Th-Hg compound ThHg2 (space group No. 194)
functional: DFT-r2SCAN
E_f: -0.36 eV atom⁻¹

Ba7SrW16O48(TeO3)8 (space group No. 8)
functional: DFT-r2SCAN
E_f: -2.29 eV atom⁻¹

gallium vanadium fluoride (GaVF6) (space group No. 148)
functional: r2SCAN+rVV10
E_f: -3.12 eV atom⁻¹

Ba-Pd compound Ba4Pd (space group No. 10)
functional: DFT-r2SCAN
E_f: -0.30 eV atom⁻¹

gallium aluminum oxide (GaAlO3) (space group No. 155)
functional: DFT-HSE06
E_f: -2.53 eV atom⁻¹

yttrium gallium sulfide (Y2GaS) (space group No. 63)
functional: r2SCAN+rVV10
E_f: -1.56 eV atom⁻¹

zirconium nickel arsenide (Zr16NiAs15) (space group No. 229)
functional: DFT-r2SCAN
E_f: -1.23 eV atom⁻¹

Ag8Cd4FeSn3Se12S4 (space group No. 8)
functional: r2SCANh
E_f: -0.43 eV atom⁻¹

CsHf2(AsO4)3 (space group No. 167)
functional: r2SCAN+rVV10
E_f: -2.35 eV atom⁻¹

TlHfF5 (space group P21/c)
functional: DFT-r2SCAN
E_f: -3.52 eV atom⁻¹

Rb4SnO4 (space group P-1)
functional: DFT-HSE06
E_f: -1.45 eV atom⁻¹

silver gallium sulfide (AgGaS2) (space group No. 156)
functional: DFT-r2SCAN
E_f: -0.49 eV atom⁻¹
lab value: AgGaS2 (I-42d): formation enthalpy = -302.8 kJ/mol (298 K, EMF)

barium ruthenium vanadium oxide (Ba24RuV7O40) (space group No. 44)
functional: DFT-r2SCAN
E_f: -2.87 eV atom⁻¹

Sr3La(CN2)2F5 (space group No. 8)
functional: r2SCAN+rVV10
E_f: -2.64 eV atom⁻¹

MnB11S12O54 (space group No. 1)
functional: r2SCAN+rVV10
E_f: -1.75 eV atom⁻¹

MgZnGe2P4 (space group I-4)
functional: DFT-HSE06
E_f: -0.32 eV atom⁻¹

Ca8La8Co7MnNb8O48 (space group No. 1)
functional: r2SCAN+U
E_f: -3.06 eV atom⁻¹

Ca-Mg compound CaMg5 (space group No. 189)
functional: DFT-r2SCAN
E_f: -0.02 eV atom⁻¹

zinc beryllium selenide (ZnBeSe2) (space group No. 122)
functional: DFT-HSE06
E_f: -0.89 eV atom⁻¹

zinc vanadium oxide (ZnV2O6) (space group No. 12)
functional: DFT-HSE06
E_f: -2.21 eV atom⁻¹

nickel tin fluoride (NiSnF4) (space group No. 2)
functional: DFT-HSE06
E_f: -2.35 eV atom⁻¹

barium tin osmium oxide (Ba4Sn11OsO16) (space group No. 1)
functional: HSEsol
E_f: -1.61 eV atom⁻¹

Al32AsN31 (space group No. 215)
functional: DFT-r2SCAN
E_f: -1.52 eV atom⁻¹

Ti2NbMo2 (space group R-3m)
functional: DFT-r2SCAN
E_f: -0.11 eV atom⁻¹